crystal & space group & theory & result \\
\hline
Se$_{6}$Sn$_{2}$Ta & C2/m, #12 & r²SCAN+rVV10 & mean Bader charge on tin atoms 1.30 e; mean Bader charge on tantalum atoms 1.90 e; mean Bader charge on selenium atoms -0.75 e \\
Ta6NbW5 & Immm & r2SCAN & mean Bader charge on tantalum atoms 0.59 e; mean Bader charge on niobium atoms 0.32 e; mean Bader charge on tungsten atoms -0.77 e \\
InMg$_{2}$Pd$_{2}$ & Immm, #71 & r2SCAN & mean Bader charge on magnesium atoms 1.56 e; mean Bader charge on palladium atoms -1.56 e; mean Bader charge on indium atoms 0.00 e \\
FeGaO$_{6}$Te & P$\bar{3}$1c, #163 & r²SCAN+U & mean Bader charge on iron atoms 2.03 e; mean Bader charge on gallium atoms 2.02 e; mean Bader charge on tellurium atoms 3.44 e; mean Bader charge on oxygen atoms -1.25 e \\
C$_{13}$H$_{15}$FO$_{2}$ & P$\bar{1}$, #2 & r²SCAN+rVV10 & mean Bader charge on carbon atoms 0.18 e; mean Bader charge on hydrogen atoms 0.04 e; mean Bader charge on oxygen atoms -1.12 e; mean Bader charge on fluorine atoms -0.70 e \\
Sc3CuGe3 & C2/m & r2SCAN & mean Bader charge on scandium atoms 1.50 e; mean Bader charge on copper atoms -0.48 e; mean Bader charge on germanium atoms -1.34 e \\
Rb$_{2}$Se$_{2}$SnTe & P$\bar{1}$, #2 & r²SCAN+rVV10 & mean Bader charge on rubidium atoms 0.81 e; mean Bader charge on tin atoms 1.12 e; mean Bader charge on tellurium atoms -0.83 e; mean Bader charge on selenium atoms -0.96 e \\
Y4PdBi & P21/m & r2SCAN & mean Bader charge on yttrium atoms 1.19 e; mean Bader charge on palladium atoms -2.76 e; mean Bader charge on bismuth atoms -1.99 e \\
AcO$_{3}$V & Imma, #74 & r²SCAN+U & mean Bader charge on actinium atoms 2.26 e; mean Bader charge on vanadium atoms 1.92 e; mean Bader charge on oxygen atoms -1.40 e \\
As$_{4}$Ge$_{2}$Sn & P$\bar{4}$2m, #111 & r²SCAN+rVV10 & mean Bader charge on tin atoms 0.70 e; mean Bader charge on germanium atoms 0.41 e; mean Bader charge on arsenic atoms -0.38 e \\
PtSc$_{6}$Zn$_{3}$ & P2$_{1}$/m, #11 & r2SCAN & mean Bader charge on scandium atoms 1.34 e; mean Bader charge on platinum atoms -2.70 e; mean Bader charge on zinc atoms -1.78 e \\
CaMgO$_{4}$Sn & Imma, #74 & r2SCAN & mean Bader charge on calcium atoms 1.57 e; mean Bader charge on magnesium atoms 1.76 e; mean Bader charge on tin atoms 2.51 e; mean Bader charge on oxygen atoms -1.46 e \\